| compound | space group | case | functional | remark | result |
|---|---|---|---|---|---|
| RbCrS<sub>2</sub>O<sub>8</sub> | P-3 | [0001], [1-100] shear strain component = +3.6% | MACE-MPA-0 (machine-learned potential) | - | strain energy per atom 1.135 meV per atom; shear stress 0.680 GPa |
| CaLaAuSSe<sub>2</sub> | Cmcm | at a pressure of 2 GPa | M08-SO | - | calculated min. direct gap 4.009 eV |
| TaVSi | P4/nmm | - | SevenNet-0 (machine-learned potential) | - | elastic constant C<sub>44</sub> 63.63 GPa; Poisson's ratio (Voigt–Reuss–Hill average) 0.424 |
| MgSnPBi | I2<sub>1</sub>2<sub>1</sub>2<sub>1</sub> | - | r²SCAN | doubtful: the gap is so narrow that the bands may be inverted | CBM effective mass 0.05 mₑ |
| NbV<sub>3</sub> | P4/nmm | - | PBEsol | - | volume 14.1 Å3/atom |
| ScRhNiSn | F-43m | - | PET-OMat-S (machine-learned potential) | - | volume 16.2 Å3/atom |
| Sn<sub>2</sub>PtS<sub>3</sub>Se<sub>3</sub> | P3m1 | at a pressure of 3 GPa | r2SCAN+D3(BJ) | - | calculated E<sub>g</sub> 0.28 eV |
| Co6ZnGe | P4/mmm | no spin | LDA | doubtful: it includes the strain energy of another functional's geometry | energy difference ΔE relative to the calculation started from ferromagnetic (FM) order 94.56 meV per Co atom |
| BaNi<sub>3</sub>Si | P4/nmm | at the lattice parameters of BaAu<sub>3</sub>Si | PBEsol+SOC | - | mean density of states in a window of roughly ±0.2 eV centred on E<sub>F</sub> 1.398 states/eV per atom; largest local magnetic moment (spin contribution) 0.261 μ_B; maximum on-site orbital magnetic moment (absolute value) 0.049 μ_B |
| Nb2Sn3Ge | Fdd2 | +2.4% uniaxial strain along [001] | r2SCAN+D3(BJ) | - | calculated E<sub>g</sub> 0.00 eV |
| CoPt<sub>6</sub>Cu<sub>5</sub> | Immm | - | r²SCAN | - | magnetization M 0.25 μB per atom |
| TiTaWCo | F-43m | - | r²SCAN | - | elastic constant C<sub>44</sub> 87.16 GPa; Poisson's ratio (Voigt–Reuss–Hill average) 0.301; speed of sound (longitudinal, polycrystalline) 5.188 km s⁻¹; aggregate shear-wave velocity V<sub>S</sub> 2.768 km s⁻¹; Debye temperature from elastic constants 373.8 K |
| Sr<sub>2</sub>SnCl<sub>8</sub> | C2/m | - | PBEsol | - | calculated E<sub>g</sub> 1.99 eV |
| C<sub>3</sub>H<sub>6</sub>MoN<sub>2</sub>O<sub>6</sub> | P2<sub>1</sub>/m | - | HSE06 | doubtful | hole conductivity effective mass (directional harmonic mean) 4.889 mₑ |
| Y<sub>5</sub>HfN<sub>6</sub> | C2/m | - | HSE12s | - | calculated E<sub>g</sub> 0.00 eV |
| MoInO<sub>2</sub> | R-3m | - | PET-MAD-S 1.6 (machine-learned potential) | - | polycrystalline shear modulus in the Voigt-Reuss-Hill approximation 61.49 GPa; polycrystalline Young's modulus (Hill) 161.8 GPa; elastic constant C<sub>11</sub> 258.5 GPa; elastic constant C<sub>12</sub> 159.3 GPa; elastic constant C<sub>13</sub> 43.36 GPa; elastic constant C<sub>33</sub> 308.9 GPa |